- Hg3Se2Cl2 in I2_13, no. 199: HSE06+D3 calculated minimum direct band gap 2.93 eV, crystallographic density D_x 7.53 g/cc, energy above the convex hull of competing phases -57 meV per atom; vs experiment: band gap 3.2 eV, density 7.65 g/cm³ (cubic, X-ray density)
- LaYNiMnO6 in R3, no. 146: r²SCAN calculated minimum direct band gap 2.19 eV
- TlNbOCl4 in C2, no. 5: HSE06 calculated minimum direct band gap 2.97 eV
- CdFeS2 in R-3m, no. 166: HSE06 calculated minimum direct band gap 1.69 eV
- wolframite-type MgWO4 in P2/c, no spin: PBE calculated minimum direct band gap 3.41 eV; vs experiment: MgWO4 (wolframite, P2/c): band gap 4.06 eV (direct, optical absorption)
- potassium hexafluorovanadate(V) (KVF6) in P-31c, no. 163: HSE06 calculated minimum direct band gap 5.21 eV
- IrAsTe in P2_13, no. 198: HSE06 calculated minimum direct band gap 2.01 eV
- rubidium chlorate (RbClO3) in R3m, no. 160: r2SCAN0 calculated minimum direct band gap 8.15 eV, crystallographic density D_x 3.28 g/cc, energy above the convex hull of competing phases 159 meV per atom; vs experiment: density 3.184 g/cm³ (293 K)